an O vacancy near the interface of amorphous HfO2 on amorphous In3GaZn2O8, 1.4 Å into the amorphous HfO2 from interface 2, total charge 0, reaction: the O vacancy + H2 → 2 H on its cations by r2SCAN + harmonic transition-state theory (remark: one path at one site in one model; the H2 is bound to the site; only H's modes are counted, with one too many at the saddle; no tunnelling; not checked against measurements) => kinetic isotope effect on the reverse rate constant, k_H/k_D, at 125 °C 0.8, kinetic isotope effect on the reverse rate constant, k_H/k_D, at 400 °C 0.9